{"formula": "TbHg (100) (Pm-3m)/Bi2Ru2O7 (100) (Fd-3m) interface, lattice match 2", "xc": "r²SCAN+rVV10", "work of separation [J m-2]": 6.32, "shortest distance across the interface [Å]": 2.15, "work function difference (TbHg minus Bi2Ru2O7) [eV]": -1.60}
{"formula": "Cmc21 Cs2Se3(010) on C2/c Ba2ZnO3(001)", "xc": "r²SCAN+rVV10", "work of separation [J m-2]": 0.455, "shortest distance across the interface [Å]": 2.85, "interfacial dipole shift [eV]": -0.747}
{"formula": "CaF2 (110) (Fm-3m)/Cu2CdSnS4 (001) (I-42m) interface", "xc": "r²SCAN+rVV10", "work of separation [J m-2]": 0.412, "shortest distance across the interface [Å]": 2.21, "interfacial dipole shift [eV]": -0.957}
{"formula": "SiO2 (101) (P4_12_12)/As2Te3 (100) (C2/m) interface", "xc": "r²SCAN+rVV10", "work of separation [J m-2]": 0.804, "shortest distance across the interface [Å]": 1.85, "interfacial dipole shift [eV]": 1.21}
{"formula": "P-3m1 SnS2(0001) on Cmcm Ca3VN3(010)", "xc": "r²SCAN+rVV10", "work of separation [J m-2]": 0.922, "shortest distance across the interface [Å]": 2.87, "interfacial dipole shift [eV]": 3.14}
{"formula": "Ga2O3 (0001) (R-3c)/CaCO3 (0001) (R-3c) interface", "xc": "r²SCAN+rVV10", "work of separation [J m-2]": 1.32, "shortest distance across the interface [Å]": 1.97, "interfacial dipole shift [eV]": 1.10}
{"formula": "F-43m ZnSe(110) on Fm-3m LaP(100)", "xc": "r²SCAN+rVV10", "work of separation [J m-2]": 0.580, "shortest distance across the interface [Å]": 2.43, "interfacial dipole shift [eV]": 1.28}
{"formula": "CsH (100) (Fm-3m)/BaAgP (10-10) (P6_3/mmc) interface", "xc": "r²SCAN+rVV10", "work of separation [J m-2]": 0.705, "shortest distance across the interface [Å]": 1.80, "interfacial dipole shift [eV]": -3.00}
{"formula": "PbS (100) (Fm-3m)/NdSF (001) (P4/nmm) interface", "xc": "r²SCAN+rVV10", "work of separation [J m-2]": 0.356, "shortest distance across the interface [Å]": 3.14, "interfacial dipole shift [eV]": -0.153}
{"formula": "Fm-3m TiN(100) on P4/mmm FePt(001)", "xc": "r²SCAN+rVV10", "work of separation [J m-2]": 2.58, "shortest distance across the interface [Å]": 1.94, "work function difference (TiN minus FePt) [eV]": -1.70}
{"formula": "Co2Si (101) (Pnma)/Ca3PN (110) (Pm-3m) interface", "xc": "r²SCAN+rVV10", "remark": "this method failed a lab check: work of separation", "work of separation [J m-2]": 1.56}
{"formula": "K (110) (Im-3m)/NaHoS2 (10-14) (R-3m) interface", "xc": "r²SCAN+rVV10", "remark": "this method failed a lab check: work of separation", "work of separation [J m-2]": 0.293}